DFT results

Formula	Case	Theory	Remark	1σ width of the In 3d core-level shift (CLS) distribution for the 25 sites where that species is In [eV]
amorphous InGaZnO4 (cooled at 270 K/ps)	metal with a share of the trapped electrons at an O vacancy holding one H (charge -1; with two electrons trapped on metals)	r²SCAN ΔSCF	not checked against measurements; a learned potential made the glass; most sites may ionize in a larger cell; some sites aren't minima in HSE06; most sites include a lasting rearrangement of the glass; most sites are probably less stable than at charge +1	0.39